According to RPBE//rev-vdW-DF2, Ru(CH2CHCH2)2(cod) adsorbed on Ru(0001) precovered with 7.5 NH per nm² (1.59 nm² cell, cod: 1,5-cyclooctadiene) (remark: the same calculation in rev-vdW-DF2 missed its lab check on clean surfaces; it may split as it lands; the layer has a lower arrangement that the search missed; it binds differently on the clean surface) has a change in adsorption energy from the clean surface (positive if weaker) of 0.00 eV.

According to r²SCAN, an O atom (bonded to 2 Ga and 1 Zn; 3.91 Å from the defect) at an O vacancy (charge 0; the missing O was bonded to 2 In, 1 Ga and 1 Zn; nearest metals Zn at 1.6 Å, Ga at 1.7 Å, In at 2.4 Å, In at 2.6 Å and In at 3.5 Å) in amorphous multicomponent oxide with In, Ga and Zn cations in a mole ratio of 2:3:1 (remark: such values missed their lab check; a learned potential made the glass) has a quadrupole coupling C_Q of ¹⁷O of 4.15 MHz and a field-gradient asymmetry η of 0.77.

According to HSE06 on r2SCAN geometries, an In atom (neighbours O at 2.12, 2.15 and 2.17 Å; H at 1.78 Å; nearest metal Ga at 3.34 Å; 1.78 Å from the defect) at an O vacancy with one H 2.6 Å away (charge 0; as H on metal; the missing O was bonded to 4 In; the metals nearest to the vacant site are In at 2.1 Å, In at 2.2 Å, In at 2.6 Å, In at 2.7 Å and Ga at 3.6 Å) in a-InGaZnO4 (low density, 5.53 g/cc) (remark: a learned potential made the glass; this form is never the stable one in HSE06) has a net s spin on the atom (in its PAW sphere) of 0.024 electrons, a net p spin on the atom (in its PAW sphere) of 0.062 electrons and a net d spin on the atom (in its PAW sphere) of 0.008 electrons.

According to r2SCAN+rVV10, MeNH2 adsorbed on bare monoclinic HfO2(-111) (coverage 0.76 per nm², intact) has a net Bader charge on the adsorbate of 0.07 e and a vacuum level shift on adsorption of -0.60 eV.

At the rev-vdW-DF2 level, SiFCH3(ads) → SiCH3(ads) + F(ads) on CoSi2(110) with mixed Co/Si termination (remark: this method missed its lab check) shows an activation barrier from the adsorbed reactant of 0.61 eV.

According to rev-vdW-DF2, SiH2Cl2* → SiHCl2* + H*, Co/Si-terminated CoSi(100), 3.2 Me-amd nm⁻² precoverage (1.56 nm² cell, Me-amd: N,N'-dimethylacetamidinate) (remark: this method missed its lab check on clean surfaces' barriers; the layer has a lower arrangement that the search missed; any barrier to entering the layer is left out; only an estimate, as no saddle converged; the top lies below the separated reactants or products) has an energy of the transition state relative to the gas-phase reactant of -0.49 eV.

At the r²SCAN level, heavily doped BP (F-43m) with 1.56% substitution of B by C ([C] = 6.7×10²⁰ cm⁻³) (periodic neutral impurities, r2SCAN lattice of the undoped host) (remark: not checked against measurements) shows a change from spin-orbit coupling in the Fermi level's depth in the band (undoped host with as many electrons in rigid bands) of 0.000 eV.

At the HSE06 level, the Ca_Ga-Sn_Ga complex in wurtzite gallium mononitride (lowest-energy configuration for each charge state) (remark: not checked against measurements) shows a change in formation energy at a hydrostatic volume change of -1.5% (charge 0) of 324 meV, a change in formation energy at a hydrostatic volume change of +1.5% (charge 0) of -315 meV, a change in formation energy at -2% biaxial strain in the (001) plane (charge 0) of 751 meV, a change in formation energy at +2% biaxial strain in the (001) plane (charge 0) of -766 meV, a change in formation energy at -1% strain under uniaxial stress along [100] in the most favourable orientation (charge 0) of 126 meV and a change in formation energy at +1% strain under uniaxial stress along [100] in the most favourable orientation (charge 0) of -134 meV.

At the r²SCAN level, an extra Mo atom in amorphous GeSe (charge +5, mean over cells' lowest sites) (remark: this method missed its lab check; a learned potential made the glass) shows a distance from Mo to its nearest atom of 2.45 Å.

At the r²SCAN level, one S atom captured by the Ti monovacancy in titanium disilicide in Cmcm, No. 63 (S at a site neighboring 8 Si) (remark: not checked against measurements) shows a binding energy of interstitial S to the vacancy (positive if they attract, without zero-point energy) of 3.07 eV and a binding energy of interstitial S to the vacancy (positive if they attract, with zero-point energy) of 3.09 eV.

At the r²SCAN level, zinc blende Zn0.67Mg0.33O with Ca on 4.17% of the cation sites (stress-free, one quasi-random Zn30Mg16Ca2O48 cell) (remark: not checked against measurements) shows an energy relative to the wurtzite phase of 31.0 meV per formula unit.

According to harmonic transition-state theory on RPBE//rev-vdW-DF2, the reaction SiHN(CH3)2* → SiN(CH3)2* + H* on Mo/Si-terminated tetragonal MoSi2(110) has a log10 of the forward rate constant in s⁻¹ (200 °C) of 12.2, a log10 of the forward rate constant in s⁻¹ (300 °C) of 12.5, a log10 of the forward rate constant in s⁻¹ (400 °C) of 12.8 and a log10 of the backward rate constant in s⁻¹ (300 °C, per site at unit coverages) of 13.1.

According to r2SCAN with half a core hole, an O atom (neighbours Ga at 1.80 Å (which has 4 O), Ga at 1.87 Å (4 O), Ga at 2.13 Å (6 O)) in amorphous Ga2O3 (no defects, quench #8, broadening = 1 eV, energy calibrated to expt. ZnO peak) (remark: such values missed their lab check; a learned potential made the glass) has an onset of the O K-edge absorption (where the cross-section reaches 0.25 Mb) of 532.08 eV, a centroid of the O K-edge absorption (over 528 to 548 eV) of 539.23 eV, a peak energy of the O K-edge absorption (1st of 2 peaks) of 535.1 eV and a peak energy of the O K-edge absorption (2nd of 2 peaks) of 539.0 eV.

According to PBEsol, N diffusion along the Σ17 (530)[001] symmetric tilt grain boundary in bcc Mo (remark: the same calculation in r2SCAN missed its lab check) has a segregation energy from its most stable site in bulk Mo (negative if bound) of -1.89 eV.

At the rev-vdW-DF2 level, RuO(OH)(ads) → RuO2(ads) + H(ads) on RuAl(110) with mixed Al/Ru termination (remark: this method puts whole depositions too far uphill) shows a reaction energy (each species adsorbed separately) of -0.14 eV.

At the ωB97X-D3(BJ) level, the oxidative addition reaction Rh(CH2CHCH2)(CO)2 + HBr → RhH(CH2CHCH2)Br(CO)2 in the gas phase shows an activation entropy at 298 K and 1 bar (from separated reactants, singlet path) of -145.7 J/(mol K) and a zero-point contribution to the activation enthalpy (from separated reactants, singlet path) of 1.9 kJ/mol.

According to LAK ΔSCF on r2SCAN geometries, an O atom (neighbours Zn at 1.99 Å (which has 4 O), Zn at 1.99 Å (3 O), Zn at 2.01 Å (4 O), In at 2.29 Å (6 O); 2.37 Å from the defect) at an O vacancy holding two H (charge 0; as two H on metals; the missing O was bonded to 4 Zn; nearest metals Zn at 1.9 Å, Zn at 1.9 Å, Zn at 1.9 Å, Zn at 2.2 Å and Ga at 3.5 Å) in amorphous In-Ga-Zn oxide (In:Ga:Zn = 5:1:6) (remark: not checked against measurements; a learned potential made the glass) has a core-level O 1s binding-energy shift (relative to its element's mean in the defect-free film) of 0.43 eV.

According to r2SCAN+rVV10//rev-vdW-DF2, the reaction CCHCHCHC* → CHCHC* + CHC* on Rh(211) precovered with 5.6 O per nm² (1.07 nm² cell) (remark: not checked against measurements; the layer rearranges into a higher form than its reference, and a lower one may exist; the search may have missed a lower arrangement of the layer; the slab's lower magnetic state isn't used) has a reaction energy (each species adsorbed separately) of 0.75 eV.

At the ωB97M-V/C-PCM//B3LYP-D4 level, the aqueous cleavage of the Si-H bond of Si-H on the dimer of a nine-atom cage cut from Si(100) and capped with H (a cluster model of silicon) by HF with H3O⁺ (3 further explicit waters, etchant at 1 mol/L, its parts already together, direct path with no adduct) (remark: this method missed its lab check; a structure keeps a stray imaginary mode) shows a Gibbs energy of the product complex relative to the separated reactants (25 °C) of -31.5 kJ/mol.

At the PBE0-D3(BJ) on r2SCAN+rVV10 geometries level, the reaction Si-O + CH3OH → Si-OCH3 + H-O of one molecule with one Si-O bond in amorphous La2Si2O7 (at one 1.63 Å bond picked for a low transition state and for a low product, with the attacked Si bonded to 4 O, and the leaving O to 1 Si and 2 La at angles of 100° and 130° to the bond) (remark: the same calculation in r2SCAN+rVV10 missed its lab check on reaction energies; a learned potential made the glass; other bonds change too; the search is unsure in glasses with a metal; includes a lasting rearrangement of the glass) shows a reaction energy (from the free gas and the empty glass, negative if favourable) of -0.75 eV.

According to HSE06 on r2SCAN geometries, a Ga atom (bonded to 6 O; to 4 O without the defect; 3.72 Å from the defect) at interstitial H (charge -1; as H on metal; nearest metals In at 1.8 Å, In at 2.0 Å, Ga at 2.4 Å, Ga at 3.3 Å and Ga at 3.6 Å) in amorphous In-Ga oxide (In:Ga = 2:1) (remark: such values missed their lab check; a learned potential made the glass; usually not the lowest form at this charge) has a quadrupole coupling C_Q of ⁷¹Ga of 19.3 MHz.

According to HSE06, a Nb_Sc center in cubic scandium sesquioxide (lattice site of multiplicity 8 and Wyckoff letter a, bonded to 6 O, bond lengths averaging 2.12 Å) (remark: less sure for a partly filled d or f shell; a charge may not be stable; the host's gap may be too narrow) has a transition level above valence band (-1/-2) of 5.62 eV and a transition level below conduction band (-1/-2) of 0.09 eV.

At the HSE06 + one-dimensional multiphonon theory level, a Co_Ti center in rutile titanium(IV) oxide (spin-polarized, total moment 2 μB at charge state +1 and 1 μB at charge state 0) (remark: one charge is never the lowest (negative U); the same atoms are lower as another defect; a real capture probably passes through an excited state; depends on the cell's size; the host also self-traps holes; from an extrapolated curve; such values missed their lab check badly, and real capture can be far faster) shows a direct multiphonon capture cross-section at 300 K (hole capture at charge 0) of 1.6e-15 cm², a direct multiphonon capture cross-section at 150 K (hole capture at charge 0) of 2.3e-16 cm², a direct multiphonon capture cross-section at 450 K (hole capture at charge 0) of 3.6e-15 cm², a direct multiphonon capture coefficient at 300 K (hole capture at charge 0) of 1.2e-08 cm³/s and an activation energy of the capture cross-section near 300 K (hole capture at charge 0) of 0.06 eV.

At the B3LYP-D4/C-PCM level, the transition state in the aqueous cleavage of the Ge-H bond of Ge(GeH3)3-H (a cluster model of germanium) by HF2⁻ with NH4⁺ (3 further explicit waters, etchant at 1 mol/L, its parts already together, direct path with no adduct; at this point: Ge-F forms, Ge-H breaks and H transfer) shows a Ge-H distance (bond to the leaving group) of 1.941 Å, a magnitude of the imaginary frequency of 521 cm-1, a Ge-F distance (forming bond) of 2.066 Å and an angle between the forming bond and the bond to the leaving group of 176 degrees.

At the r2SCAN-D4/SMD//B3LYP-D4 level, the Si-Cl cleavage reaction between the OH⁻ anion and halogen-etched silicon in aqueous media (cluster model: Si(SiH3)3-Cl) (1 extra explicit H2O, 1 M etchant, direct path, no adduct) (remark: this method missed its lab check; no saddle was found, so a constrained structure stands in for it; with so few waters the separated reactants lie too high, so the etchant seems too reactive) shows a Gibbs energy of the transition state relative to the separated reactants (Si-O forms, Si-Cl breaks and H transfer, 25 °C) of 28.7 kJ/mol.

According to harmonic transition-state theory on RPBE//rev-vdW-DF2, the reaction W(CH3)6* → W(CH2)(CH3)5* + H* on Si-terminated tetragonal WSi2(112) precovered with 3.2 N(CH3)2 per nm² (1.24 nm² cell) (remark: may be too fast, as any rise to the separated fragments isn't counted; the reactant is unbound in this method, so this means little) has a log10 of the forward rate constant in s⁻¹ (200 °C) of -1.7, a log10 of the forward rate constant in s⁻¹ (300 °C) of 0.8 and a log10 of the forward rate constant in s⁻¹ (400 °C) of 2.6.

According to HSE06, V_O near the orthorhombic Hf0.5Zr0.5O2(100)/amorphous SiO2 interface (5.9 Å into the orthorhombic Hf0.5Zr0.5O2 from interface 1, total charge +2, reaction: H in the O vacancy + H on a nearby anion → the vacancy + H2) (remark: one path at one site in one model; the reactants have a lower arrangement; not checked against measurements) has a forward barrier of 0.96 eV and a reaction energy (final less initial state) of 0.85 eV.

According to r2SCAN+rVV10, Ru_4/ML-MoTe2 (ML = monolayer) (most stable 3D or vertical isomer) has a shortest Ru-Ru distance within the cluster of 2.41 Å, a shortest distance to a surface Te atom of 2.49 Å, a net Bader charge on the cluster of -0.24 e, a net Hirshfeld spin moment on the cluster of 1.5 μB and an adhesion energy against the free cluster frozen in this shape (positive if bound) of 5.25 eV.

According to DD-PBE0 on HSE06 geometries, the Y_La-O_i complex in A-type lanthanum sesquioxide (charge -1, spin 1/2, about Cs symmetry, nucleus: La with 7 O at 2.38 to 2.84 Å, 3.55 Å from the atom with the most spin, mean of 2 alike) (remark: this charge is never the stable one; the isotropic part lacks core polarization) has an isotropic ¹³⁹La hyperfine coupling a of -11.1 MHz and an axial ¹³⁹La hyperfine coupling b (A∥ = a + 2b) of 1.26 MHz.

At the PBEsol level, the band of the antisymmetric C-H stretch of CH2 bonded to C and Ir (one mode per cell) at the reacting site after the step Pt(MeCp)Me3 → C9H15Pt* + H* (Pt(MeCp)Me3 dissociates at a C-H bond of the ring's methyl) on clean Ir(111) (cell covering 1.0 square nanometres) (remark: the product may have lower forms) shows a mean length of the stretching bonds of 1.099 Å.

According to HSE06 on r2SCAN geometries, ZnO:V (P63mc, [V] = 2.6×10²¹ cm⁻³, 6.25% of Zn sites) (neutral dopants arranged periodically, fixed undoped r2SCAN cell, without spin-orbit interaction) (remark: not checked against measurements) has a mean energy of the lowest majority-spin V d level in the conduction band (above the valence band edge) of 4.89 eV, a bottom of the lowest majority-spin V d level in the conduction band (above the valence band edge) of 4.68 eV, a top of the lowest majority-spin V d level in the conduction band (above the valence band edge) of 5.06 eV, a filling of the lowest majority-spin V d level in the conduction band of 0.0 % and a share on V of the lowest majority-spin V d level in the conduction band of 66 %.

At the PBEsol on HSE06 geometries level, Hf on Al's site next to Zr on Al's site in wurtzite AlN in P63mc (charge +1, spin 1/2, about C1 symmetry, nucleus: Al with 4 N at 1.88 to 1.90 Å, 5.43 Å from the atom with the most spin, mean of 2 alike) (remark: the isotropic part lacks core polarization) shows an isotropic ²⁷Al hyperfine coupling a of 15.2 MHz and an axial ²⁷Al hyperfine coupling b (A∥ = a + 2b) of 0.68 MHz.